| compound | symmetry | system | functional | remark | result | lab value |
|---|---|---|---|---|---|---|
| La4Rh4InGa | C2/m | - | SOGGA | doubtful: it includes the strain energy of another functional's geometry | energy of mixing from La2Rh2Ga and La2Rh2In in the Cmce structure -2.071 meV/atom | - |
| YTaGe | P4/nmm | In dopant on a Ge site, 1 of 8 replaced | r²SCAN+SOC | - | density of states within about 0.4 eV of the Fermi level 0.696 states/eV per atom | - |
| (1 1 0) Pt4NiCu5 surface | C2/m | 10.9 Å slab | optPBE-vdW | doubtful: it includes the strain energy of another functional's geometry | surface energy 1.92 J/m² | - |
| Ba2Na2SeSF2 | Imma | - | r2SCAN | - | volume 23.3 Å³ per atom | - |
| CaNi4Al8 | C2/m | - | HSE06 | - | density of states within about 0.4 eV of the Fermi level 0.249 states/eV per atom | - |
| GaTe | R-3m | - | rVV10 | - | density of states within about 0.2 eV of the Fermi level 0.039 states/eV per atom | - |
| Ta5MoN6 | P-6 | neutral vacancy on the N sublattice, periodic cell with 36 atoms | HISS | - | density of states within about 0.4 eV of the Fermi level 0.156 states/eV per atom | - |
| (0 1 0) La4N2O3 surface | C2/m | 5.5 Å slab | HSE06 | - | mean distance to the nearest neighbour 2.280 Å; distance between the film's outermost nuclei 3.624 Å; shortest distance between two atoms 2.183 Å | - |
| (1 1 0) CrMn2Si surface | P4/mmm | 5.9 Å slab | PBEsol | doubtful | surface energy 2.68 J/m² | - |
| Sc2Al3N5 | Imm2 | neutral Al vacancy (site 1 of 2), 50-atom cell, from the pure elements | SevenNet-0 (machine-learned potential) | - | formation energy 8.49 eV | - |
| BaGa4O7 | C2/c | neutral vacancy on the O sublattice (site 2 of 4), 24-atom supercell, referenced to the pure elements | PBEsol | - | formation energy 4.21 eV | - |
| KInBr3 | P-3 | Ca dopant on a K site (9-fold site), 1 of 8 replaced | HSE06 | - | substitution energy -0.03 eV | - |
| (0 0 1) YFeF6 surface | Fm-3m | 12.3 Å slab | HISS | - | net magnetic moment 0.62 μB per atom | - |
| Cd4Zn2Se5Te | Cm | neutral vacancy on the Zn sublattice (next to 3 Se and 1 Te), periodic cell with 36 atoms | BLYP | doubtful: the moment doesn't fit the electron count, so bands are partly filled on this k-mesh | net spin moment of the cell 1.036 μB; largest spin moment on one atom 0.223 μB | - |
| (11-20) TaNbC2 surface | R3m | 7.7 Å slab | PBEsol | - | work function 4.03 eV | - |
| SrPdAl3 | - | (100) surface slab, thickness ≈ 13 Å, Sn substituted for the outermost Al | PBEsol | - | mean distance to the nearest neighbour 2.668 Å; height between the outermost atoms 11.48 Å; distance from a replaced site to the nearest atom of the rest of the film 2.612 Å | - |
| (0 1 0) Ba2SrSn2Sb4 surface | C2/m | 10.7 Å slab | PBEsol | - | surface energy 0.49 J/m² | - |
| VIn15Se16 | P3m1 | - | LDA | - | largest spin moment on one atom 1.794 μB | - |
| BaAg2BSe4 | I-42m | (100) surface, 6.8 Å film | LDA | - | density of states within about 0.2 eV of the Fermi level 0.506 states/eV per atom | - |
| HfSe2 | Pca21 | - | PBEsol | - | calculated band gap 0.64 eV | HfSe2 (phase not stated): band gap 1.13 eV (single crystal, 298 K, indirect, E perpendicular to c, optical transmission) |
| (1 1 0) MnAgAl2 surface | P4/mmm | 7.9 Å slab | PBEsol+DMFT | - | largest lasting moment of a d shell in the paramagnet 3.281 μB; largest instantaneous moment of a d shell 3.466 μB | - |
| Ge2Si | C2 | B dopant on a Si site (next to 2 Ge and 2 Si), 1 of 16 replaced | r2SCAN | - | lattice constant a 8.234 Å; lattice constant b 8.199 Å; lattice constant c 7.004 Å; mean distance from the doped site to its 4 nearest neighbours 2.130 Å; change in volume per atom -1.393 % | - |
| (1 0 0) CsMgBi surface | P4/nmm | 7.5 Å slab | PBEsol | - | electron affinity 2.86 eV | - |
| Rh2NiGa3 | P4/mmm | Al dopant on a Ga site (14-fold site), 1 of 12 replaced | MACE-MPA-0 (machine-learned potential) | - | substitution energy -0.70 eV | - |
| SrGa5 | P6/mmm | (11-20) surface, 6.8 Å film | HSEsol | - | density of states within about 0.2 eV of the Fermi level 0.235 states/eV per atom | - |
| WSSe | Pnnm | - | TASK | - | median energy of the optical transitions 4.946 eV | - |
| SrZn2Al6 | P4/mmm | K substituting for Sr, 1 in 4 | HSE06 | - | density of states within about 0.4 eV of the Fermi level 0.349 states/eV per atom | - |
| Mg4ZnSe5 | R3m | - | PET-OMat-S (machine-learned potential) | - | elastic constant C44 13.91 GPa; Poisson's ratio (Hill average) 0.338; longitudinal speed of sound in a polycrystal 4.399 km/s; transverse speed of sound in a polycrystal 2.177 km/s; elastic Debye temperature 244.7 K | - |
| (1 1 0) NiTeO4 surface | Imma | 4.3 Å slab | HSE06 | not the ground state | electron affinity 4.50 eV | - |
| (1 1 0) LiNbOsSn surface | F-43m | 8.9 Å slab | PET-MAD-S 1.6 (machine-learned potential) | - | surface energy 1.57 J/m² | - |
| Ag2O3 | Fdd2 | Pb dopant on an Ag site, 1 of 12 replaced | HSE06 | doubtful: it includes the strain energy of another functional's geometry | substitution energy -2.37 eV | - |
| TaMo3Se7Te | P1 | - | r²SCAN+D3(BJ) | - | lattice constant a 3.373 Å; lattice constant b 5.841 Å; lattice constant c 13.47 Å | - |